Formula  Space group  System  Method  Result
orthorhombic Na2NiO2  Immm, no. 71  ε_[100] = +2%, uniaxial  DFT (r2SCAN)  E_strain 3.661 meV/atom; uniaxial stress (tension positive) 4.799 GPa
orthorhombic ordered GaP0.5As0.25Sb0.25  Pmm2, no. 25  +2% (100) biaxial strain  DFT-PBE  E_strain 7.196 meV/atom; average in-plane stress (σxx + σyy)/2 (tensile > 0) 2.463 GPa